DFT results

## tetragonal Pb$_8$SeS$_3$Te$_4$ (I4/mmm, #139)
PET-MAD-S 1.6 (machine-learned potential) results
remark: doubtful: the cell and its end members may not have kept one structure
enthalpy of mixing ΔH$_{mix}$ from the P4/mmm end members Pb$_2$SeTe and Pb$_2$STe: -0.133 meV/atom

## tetragonal Pb$_8$Se$_3$STe$_4$ (I4/mmm, #139)
DFT (LDA) results
remark: doubtful: it includes the strain energy of another functional's geometry
enthalpy of mixing ΔH$_{mix}$ from the P4/mmm end members Pb$_2$SeTe and Pb$_2$STe: -0.637 meV/atom